DFT results

With r²SCAN+rVV10, we obtain for the band of the symmetric N-H stretch of weakly hydrogen-bonded NH2 bonded to Si (2 modes per cell) at the reacting site after the step Ru(dmbd)(CO)3 → Ru(dmbd)(CO)2* + CO (dmbd = 2,3-dimethylbutadiene) on β-Si3N4(0001) surface terminated with 6.0 NH2 and 6.0 NH per nm² (cell area 1.5 nm²) (remark: such values missed their lab check in r2SCAN+rVV10; the product may have lower forms) a lowest harmonic frequency in the band of 3508 1/cm and an ω_harm (highest mode of the band) of 3525 1/cm. Calculations on the band of the Hf-Cl stretch of Cl bonded to Hf (mixed with the skeletal bend at Hf bonded to two Cl and three O; 2 modes per cell) at the reacting site before the step (O)2HfCl2* + H2O → (O)2HfCl(OH)* + HCl (earlier: HfCl4 binds at O-H and loses Cl as HCl, then the grafted group loses Cl as HCl to another O-H) on hydroxyl-terminated monoclinic HfO2(-111) with 2.3 terminal and 2.3 bridged OH per nm² (cell area 1.3 nm²) with r²SCAN+rVV10 (remark: such values missed their lab check in r2SCAN+rVV10; less sure, as it couples to atoms that were held) yield a lowest harmonic frequency in the band of 373 1/cm, an ω_harm (highest mode of the band) of 387 1/cm, a band position in the harmonic approximation with the electric vector perpendicular to the surface of 382 1/cm and a harmonic frequency ω as probed by a surface-parallel IR field of 387 1/cm. With r²SCAN+rVV10, we obtain for the band of the O-H stretch of weakly hydrogen-bonded OH bonded to Si (the higher in wavenumber of 2 such; 2 modes per cell) at the reacting site before the step O-SiMe3* + WF6 → O-WF5* + SiMe3F (earlier: SiMe3(NMe2) binds at O-H and loses NMe2 as HNMe2) on α-cristobalite SiO2(101) surface with 4.9 single silanol groups per nm² (cell area 1.6 nm²) (remark: such values missed their lab check in r2SCAN+rVV10) a lowest harmonic frequency in the band of 3743 1/cm and an ω_harm (highest mode of the band) of 3760 1/cm. Calculations on the band of the skeletal bend at CH bonded to two C and Rh (the 2nd highest in wavenumber of 3 such; 2 modes per cell) at the reacting site after the step RuCp2 → Ru(C5H5)* + C5H5* on bare (111)-oriented Rh (cell area 1.0 nm²) with r²SCAN+rVV10 (remark: such values missed their lab check in r2SCAN+rVV10; the product may have lower forms) yield a lowest harmonic frequency in the band of 595 1/cm and an ω_harm (highest mode of the band) of 611 1/cm. With r²SCAN+rVV10, we obtain for the band of the antisymmetric deformation of CH3 bonded to In (mixed with the antisymmetric deformation of CH3 bonded to Ru; 4 modes per cell) at the reacting site after the step InMe3 → InMe2* + Me* on Ru(0001), with a quarter layer of O in hcp hollows (2×2) (1.0 nm² cell) (remark: such values missed their lab check in r2SCAN+rVV10; the product may have lower forms) a lowest harmonic frequency in the band of 1426 1/cm and an ω_harm (highest mode of the band) of 1435 1/cm. With r²SCAN+rVV10, we obtain for the band of the bend of CH bonded to two C and Ru (mixed with the C-C stretch of CH bonded to two C and Ru; the 3rd highest in wavenumber of 5 such; 3 modes per cell) at the reacting site after the step O-H* + Ru(EtCp)2 → O-Ru(EtCp)* + EtCpH on OH-terminated α-Al2O3(0001) with 15.3 bridging OH nm⁻² (cell area 1.4 nm²) (remark: such values missed their lab check in r2SCAN+rVV10; the product may have lower forms) a lowest harmonic frequency in the band of 1019 1/cm, an ω_harm (highest mode of the band) of 1055 1/cm, a band position in the harmonic approximation with the electric vector perpendicular to the surface of 1042 1/cm and a harmonic frequency ω as probed by a surface-parallel IR field of 1028 1/cm. Calculations on the band of the bend of GeH bonded to Ge and two Si (2 modes per cell) at the reacting site before the step Br* + H* → HBr(g) (at two bonded surface atoms (Ge-Br and Ge-H)) on otherwise H-covered Si(110) (1.3 nm² cell) with r²SCAN+rVV10 yield a lowest harmonic frequency in the band of 563 1/cm and an ω_harm (highest mode of the band) of 583 1/cm. Calculations on the band of the rock of CH3 bonded to N (the 2nd highest in wavenumber of 3 such; 3 modes per cell) at the reacting site after the step N-H* + Hf(NMe2)4 → N-Hf(NMe2)3* + HNMe2 on (10-10) surface of AlN with one NH2 group bonded to each outermost aluminum and one hydrogen atom to each outermost nitrogen (cell area 0.9 nm²) with r²SCAN+rVV10 (remark: noisy force constants; the product may have lower forms) yield a lowest harmonic frequency in the band of 1149 1/cm and an ω_harm (highest mode of the band) of 1159 1/cm.